First-principles data

## trigonal Sc2TeO6 in P321, trigonal
an optimally tuned hybrid (PBE-based, with a spin-orbit correction) results
calculated E_g,dir − E_g,fund (OT hybrid functional): 0.10 eV

## trigonal BaMgO2 in P3_121, trigonal
an optimally tuned hybrid (PBE-based, with a spin-orbit correction) results
calculated E_g,dir − E_g,fund (OT hybrid functional): 0.11 eV

## zincblende BeS
an optimally tuned hybrid (PBE-based) results
calculated E_g,dir − E_g,fund (OT hybrid functional): 2.78 eV
tuned short-range exact-exchange admixture: 36.2 %
mean-square spread of the Wannier orbital chosen for optimal tuning: 1.84 Å²

## trigonal Nd2O2Se in P-3m1, trigonal
an optimally tuned hybrid (PBE-based) results
remark: 4f levels left out
calculated E_g,dir − E_g,fund (OT hybrid functional): 0.47 eV
tuned short-range exact-exchange admixture: 35.3 %
mean-square spread of the Wannier orbital chosen for optimal tuning: 2.49 Å²

## monoclinic SrReN3 in C2/c, monoclinic
an optimally tuned hybrid (PBE-based, with a spin-orbit correction) results
calculated E_g,dir − E_g,fund (OT hybrid functional): 0.05 eV

## cubic Lu2O3 in Ia-3, cubic
an optimally tuned hybrid (PBE-based, with a spin-orbit correction) results
calculated E_g,dir − E_g,fund (OT hybrid functional): 0.00 eV

## rhombohedral ordered Mg2Ge0.5Si0.5 in R-3m, rhombohedral
an optimally tuned hybrid (PBE-based, with a spin-orbit correction) results
calculated E_g,dir − E_g,fund (OT hybrid functional): 0.79 eV

## orthorhombic MgAlH5 in C222_1, orthorhombic
an optimally tuned hybrid (PBE-based) results
calculated E_g,dir − E_g,fund (OT hybrid functional): 0.22 eV
tuned short-range exact-exchange admixture: 43.5 %
mean-square spread of the Wannier orbital chosen for optimal tuning: 1.18 Å²